Simulation summary

Within r2SCAN+rVV10, Zn2CrS4 (P2_1/m, monoclinic) is found to have an average volume per atom of 19.2 A^3/atom.